At the HSE06 level, a Cu–vacancy defect pair (CuZn–VZn) in wurtzite ZnO in P6₃mc (charge state 0, total spin 3/2, approximate point group C1) (remark: sensitive to the k-mesh) shows a net spin magnetization summed over all Cu sites of 0.98 electrons, a net spin magnetization summed over all O sites of 1.98 electrons and a net spin magnetization summed over all Zn sites of 0.04 electrons.